r²SCAN run on NbZn₂Ga [P4/mmm] finished: plasma frequency = 4.98 eV, rms Fermi velocity = 8.42 ×10⁵ m/s, resistivity times mean free path = 17.7 ×10⁻¹⁶ Ω m², lowest plasma frequency = 4.84 eV, highest plasma frequency = 5.06 eV, resistivity times mean free path along best axis = 17.3 ×10⁻¹⁶ Ω m²